Calculated properties

Task: estimate the r2SCAN ΔSCF on r2SCAN+rVV10 geometries result for a C atom (bonded to O and 2 C, and to O of the surface) of intact adsorbed hexafluoroacetylacetone (enol) on clean Cu$_2$O(111) surface (coverage 0.81 per nm²) (remark: not checked against measurements; another termination may be more stable; the surface is metastable, as it has a lower form; includes a rearrangement of the slab; at best metastable, as a reacted form is lower; less sure, as electrons probably drifted into a level that the hole pulls down).
Answer: core-level C 1s binding-energy shift (relative to C bonded to O and 2 C in gaseous Hhfac, 1.23, 1.43 and 1.54 Å from its heavy neighbours) -1.10 eV and final-state (screening) part of the C 1s shift (relative to C bonded to O and 2 C in gaseous Hhfac, 1.23, 1.43 and 1.54 Å from its heavy neighbours) -1.83 eV

Task: estimate the r2SCAN ΔSCF on r2SCAN+rVV10 geometries result for a C atom (bonded to H and 2 C; one of 3 alike) of intact adsorbed phenol on clean Si(100)-p(2×2) with buckled dimers (coverage 0.85 per nm²) (remark: not checked against measurements).
Answer: core-level C 1s binding-energy shift (relative to C bonded to H and 2 C in gaseous phenol, a mean over 3 such atoms) -1.08 eV, initial-state part of the C 1s shift (relative to C bonded to H and 2 C in gaseous phenol, a mean over 3 such atoms) 0.84 eV and final-state (screening) part of the C 1s shift (relative to C bonded to H and 2 C in gaseous phenol, a mean over 3 such atoms) -1.92 eV

Q: What does r2SCAN ΔSCF on r2SCAN+rVV10 geometries give for a C atom (in a molecule with no bond to the surface; bonded to 3 H and Si; one of 6 alike) of intact adsorbed SiMe3(NHSiMe3) on clean MgO(100) surface (coverage 0.71 per nm²) (remark: not checked against measurements)?
A: The core-level C 1s binding-energy shift (relative to C bonded to 3 H and Si in gaseous SiMe3(NHSiMe3)) is -0.76 eV, the initial-state part of the C 1s shift (relative to C bonded to 3 H and Si in gaseous SiMe3(NHSiMe3)) is 0.23 eV and the final-state (screening) part of the C 1s shift (relative to C bonded to 3 H and Si in gaseous SiMe3(NHSiMe3)) is -0.99 eV.

Task: estimate the PBEsol ΔSCF on r2SCAN+rVV10 geometries result for a C atom (in C8H21HfO4; bonded to 2 H, O and C; C-O 1.45 Å, C-C 1.51 Å) of reacted Hf(OEt)4 (turned into C8H21HfO4 (with H from the slab, on Ru)) on Ru(0001) with one fcc-bound H atom per top-layer Ru atom (coverage 0.63 per nm²) (remark: not checked against measurements; other products may be lower).
Answer: core-level C 1s binding-energy shift (relative to C bonded to 2 H, O and C in gaseous Hf(OEt)4, after adding the adsorbate-free surface's work function) -0.40 eV

Q: What does r2SCAN ΔSCF give for a C atom (bonded to 6 Ti at 2.02 to 2.10 Å; 2.9 Å from the defect's centre; 2.0 Å into the electrode from the electrode's other outer plane) at interstitial H (4.1 Å into the electrode from the electrode's outer plane) in a stack of m-phase HfO$_2$(001) contacted on both sides by Ti$_3$AlC(001) (remark: atoms' shifts narrowly missed their lab check; one small model of the interface; the stack's own moments are left out)?
A: The core-level C 1s binding-energy shift (relative to the same atom without the defect) is 0.03 eV.

Q: What does r2SCAN ΔSCF on r2SCAN+rVV10 geometries give for a C atom (bonded to H, 2 C and Ru; one of 5 alike) of intact adsorbed RuCpEt(CO)2 on amorphous Al2O3 with 7.2 OH per nm² (coverage 0.90 per nm²) (remark: not checked against measurements; one small patch, and a learned potential made the glass; the surface is metastable, as it has a lower form)?
A: The core-level C 1s binding-energy shift (relative to C bonded to H, 2 C and Ru in gaseous RuCpEt(CO)2) is -0.45 eV and the initial-state part of the C 1s shift (relative to C bonded to H, 2 C and Ru in gaseous RuCpEt(CO)2) is 0.28 eV.

Task: estimate the RPBE ΔSCF on r2SCAN+rVV10 geometries result for a C atom (in C6H14NSi; bonded to H, N and 2 C; one of 2 alike) of reacted SiH3(NiPr2) (split into C6H14NSi (on Pd) and 3 × H (on Pd)) on bare Pd(111) (coverage 0.95 per nm²) (remark: not checked against measurements; other products may be lower; the hole is probably overscreened in this small cell; a charge-transfer final state, so the main line may lie higher).
Answer: core-level C 1s binding-energy shift (relative to C bonded to H, N and 2 C in gaseous SiH3(NiPr2), after adding the adsorbate-free surface's work function) -0.35 eV

Task: estimate the PBEsol ΔSCF on r2SCAN+rVV10 geometries result for a C atom (in COS; bonded to O and S, and to C of the surface) of reacted COS (turned into C2H3OS (with CH3 from the slab, on Si)) on α-cristobalite SiO2(101) with 2.4 OSiMe3 and 2.4 OH per nm² (coverage 0.61 per nm²) (remark: not checked against measurements; one of several forms of this termination; other products may be lower; less sure, as electrons probably drifted into a level that the hole pulls down).
Answer: core-level C 1s binding-energy shift (relative to C bonded to O and S in gaseous COS) -2.67 eV

Q: What does PBEsol ΔSCF on r2SCAN+rVV10 geometries give for a C atom (in C5H5; bonded to H and 2 C, and to Cu of the surface; one of 5 alike) of reacted LaCp3 (split into C10H10La (on Cu) and C5H5 (on Cu)) on pristine Cu(111) (coverage 1.14 per nm²) (remark: not checked against measurements; other products may be lower)?
A: The core-level C 1s binding-energy shift (relative to C bonded to H, 2 C and La in gaseous LaCp3, after adding the adsorbate-free surface's work function) is -0.49 eV.

Task: estimate the r2SCAN ΔSCF on r2SCAN+rVV10 geometries result for a C atom (bonded to H and 2 C; C-C 1.41 to 1.42 Å) of intact adsorbed Pt(MeCp)Me3 on a-InGaZnO$_4$ (6.9 OH/nm²) (coverage 0.86 per nm²) (remark: not checked against measurements; one small patch, and a learned potential made the glass; the surface is metastable, as it has a lower form; partly dissociated, with a bond stretched by over 18%; a bond of the surface opens).
Answer: core-level C 1s binding-energy shift (relative to C bonded to H, 2 C and Pt in gaseous Pt(MeCp)Me3, 1.41, 1.43 and 2.33 Å from its heavy neighbours) -1.32 eV, initial-state part of the C 1s shift (relative to C bonded to H, 2 C and Pt in gaseous Pt(MeCp)Me3, 1.41, 1.43 and 2.33 Å from its heavy neighbours) -0.18 eV and final-state (screening) part of the C 1s shift (relative to C bonded to H, 2 C and Pt in gaseous Pt(MeCp)Me3, 1.41, 1.43 and 2.33 Å from its heavy neighbours) -1.14 eV

Q: What does PBEsol ΔSCF on r2SCAN+rVV10 geometries give for a C atom (bonded to 2 H, C and Al, and to W of the surface; C-C 1.52 Å, C-Al 2.16 Å, C-surface W 2.44 Å) of intact adsorbed AlEt3 on pristine W(110) (coverage 0.88 per nm²) (remark: not checked against measurements; at best metastable, as a reacted form is lower)?
A: The core-level C 1s binding-energy shift (relative to C bonded to 2 H, C and Al in gaseous AlEt3, after adding the adsorbate-free surface's work function) is -0.27 eV.

Q: What does r2SCAN ΔSCF on r2SCAN+rVV10 geometries give for a C atom (bonded to 3 H and C) of intact adsorbed AlMe2(OiPr) on monoclinic HfO$_2$($\bar{1}$11) fluorinated to 18.3 F atoms/nm² (coverage 0.76 per nm²) (remark: not checked against measurements; the surface is metastable, as it has a lower form; a bond of the surface opens)?
A: The core-level C 1s binding-energy shift (relative to C bonded to 3 H and C in gaseous AlMe2(OiPr)) is 1.63 eV, the initial-state part of the C 1s shift (relative to C bonded to 3 H and C in gaseous AlMe2(OiPr)) is 2.41 eV and the final-state (screening) part of the C 1s shift (relative to C bonded to 3 H and C in gaseous AlMe2(OiPr)) is -0.78 eV.